Sr<sub>2</sub>CrWO<sub>6</sub> (I4/mmm, #139) by r²SCAN+U -> density 6.92 g/cc
Ca₂F₈Th (I4/mmm) by PBE0 -> theoretical band gap 9.97 eV
BaAl<sub>2</sub>Se<sub>2</sub>S<sub>2</sub> (C2, #5) by hybrid DFT (HSE06) -> volume per atom 27.5 Å³ per atom
LaRhPtGa<sub>3</sub> (P-6m2, #187) by DFT (PBE) -> heat of formation -0.75 eV atom⁻¹
La<sub>2</sub>AuI<sub>2</sub> (R-3m, #166) by r²SCAN+rVV10 -> heat of formation -1.29 eV atom⁻¹
K<sub>4</sub>Cr<sub>3</sub>O<sub>6</sub>Cl<sub>7</sub> (P-1, #2) by DFT (r2SCAN) -> site magnetic moment (max.) 2.34 μB, magnetisation μ<sub>0M</sub> 0.05 T, energy change from FM to the most stable non-FM ordering 0.0 meV per magnetic atom
CdMn3S4 (I-42m) by DFT (r2SCAN) -> stabilization energy of the most stable spin configuration found, collinear or not, relative to the trial's own configuration 12.6 meV per magnetic atom, energy lowering due to spin noncollinearity with the structure frozen 14.2 meV per magnetic atom, angle between moments on the nearest non-collinearly aligned neighbours 122 degrees, noncollinear (NCL) energy gain ΔE vs. the lowest collinear (CL) state 12.6 meV per magnetic atom, noncoplanar energy gain ΔE vs. the lowest collinear or coplanar spin arrangement 0.0 meV per magnetic atom, stabilisation of the most favourable collinear or non-collinear magnetic structure with respect to FM 146 meV per magnetic atom
Be4TeO7 (F-43m) by DFT (PBE) -> heat of formation -2.13 eV atom⁻¹